First-principles data

At the r2SCAN level, Pb substituting for Ir (site 4 of 4) in monoclinic BaIrO3 [C2/m] (1 in 6) shows a D(E) averaged from about 0.4 eV below to about 0.4 eV above EF of 0.358 states/eV per atom, a spin polarization near EF of -27.23 %, a M_tot per cell of 2.922 μB and a largest atomic spin magnetic moment of 0.704 μB.
At the r2SCAN+D3(BJ)-ATM level, a V_Sr⁰ center in tetragonal Sr₂RuRhGe₂ [P4̄m2, no. 115] (24-atom cell) shows a D(E) averaged from about 0.4 eV below to about 0.4 eV above EF of 0.420 states/eV per atom.
According to mBEEF, Ta substituting for Ti (site 2 of 2) in Zr2Ti3VC6 [P4/mmm] (1 in 12) has a D(E) averaged from about 0.4 eV below to about 0.4 eV above EF of 0.268 states/eV per atom.
According to HSE06, a Nb_Hf center in tetragonal Hf₂AlGe₄ [P4̄m2, no. 115] (1 in 8) has a D(E) averaged from about 0.4 eV below to about 0.4 eV above EF of 0.212 states/eV per atom.